DFT results

At the RPBE ΔSCF on r²SCAN+rVV10 geometries level, a surface Rh atom (bonded to 9 Rh, and to O of the adsorbate; 0.1 Å above the adsorbate-free surface's top heavy atom; one of 2 alike) beside the adsorbed product of the step MoO2Cl2 → MoO2Cl* + Cl* on bare Rh(111) (coverage 1.01 per nm²) (remark: its lab check passed, but had no case like this; the product may have lower forms) shows a Rh 3d5/2 core-level binding energy relative to EF (calibrated against one experimental peak) of 307.06 eV and a Rh 3d5/2 chemical shift referenced to the substrate's own Rh 3d5/2 line of -0.16 eV.

At the r²SCAN level, tetragonal Zr₉Pt₁₁ in I4/m, No. 87 (at the r2SCAN equilibrium geometry) shows a ballistic conductance per unit area across the (001) plane of 0.365 ×10¹⁵ S/m², a ballistic conductance per unit area across the (100) plane of 0.308 ×10¹⁵ S/m², a ballistic conductance per unit area across the (110) plane of 0.302 ×10¹⁵ S/m², a ballistic conductance per unit area across the (101) plane of 0.347 ×10¹⁵ S/m² and a ballistic conductance per unit area across the (111) plane of 0.337 ×10¹⁵ S/m².